We ran MACE-MPA-0 (machine-learned potential) on a neutral vacant sulfur site (VS) in KNa2PO3S (Cm, No. 8) (pure-element reservoirs, 32-atom supercell) and found that its E_f is 2.8 eV. When a neutral vacant tellurium site (VTe) in Y4GaTeSe2 (P2/m, No. 10) (pure-element reservoirs, 32-atom supercell) is calculated with LDA (remark: doubtful: it includes the strain energy of another functional's geometry), the E_f is 4.1 eV. When neutral germanium on the niobium site (GeNb) (next to 2 Ge and 12 Nb) in Nb8Ge (Fmmm, No. 69) (36-atom simulation cell, Ge-rich chemical potentials) is calculated with GGA-PBEsol, the E_f is -1.0 eV. We ran PET-OMAD-S (machine-learned potential) on a neutral B interstitial in Sr4ZnIn (P4/mmm) (24-atom cell, from the pure elements) and found that its E_f is 1.5 eV. When a neutral Ta vacancy in TaCuGe (Pnma) (24-atom cell, from the pure elements) is calculated with r²SCAN, the E_f is 1.6 eV. We ran PET-MAD-S 1.6 (machine-learned potential) on a neutral vacant zirconium site (VZr) (site 3 of 4) in Zr7CN6 (C2/m, No. 12) (pure-element reservoirs, 42-atom supercell) and found that its E_f is 2.8 eV. When a neutral vacant tellurium site (VTe) in ZnTe (R-3m, No. 166) (28-atom simulation cell, Te-rich chemical potentials) is calculated with PET-OMat-S+D3(BJ) (machine-learned potential), the E_f is 2.2 eV. When a neutral vacant calcium site (VCa) (next to 3 Al, 6 Ca and 5 Mg) in Ca3Mg2Al (Cmmm, No. 65) (pure-element reservoirs, 36-atom supercell) is calculated with r2SCAN+D3(BJ)-ATM (remark: doubtful), the E_f is 1.4 eV. We ran optB88-vdW on a neutral vacant magnesium site (VMg) (next to 3 S and 1 Se) in Mg2Zn3S4Se (Cm, No. 8) (pure-element reservoirs, 30-atom supercell) (remark: doubtful: it includes the strain energy of another functional's geometry) and found that its E_f is 5.5 eV. When a neutral F interstitial in W2Re2SSe7 (P1) (24-atom cell, from the pure elements) is calculated with HSE (remark: doubtful: it includes the strain energy of another functional's geometry), the E_f is -1.7 eV. We ran HSE on a neutral native calcium interstitial (Ca_{i}) in CaPt3Al2 (P6/mmm, No. 191) (pure-element reservoirs, 36-atom supercell) (remark: doubtful: it includes the strain energy of another functional's geometry) and found that its E_f is 0.2 eV. We ran AM05 on a neutral carbon interstitial (C_{i}) in BaMgIn3 (I4mm, No. 107) (pure-element reservoirs, 25-atom supercell) (remark: doubtful: it includes the strain energy of another functional's geometry) and found that its E_f is 2.9 eV.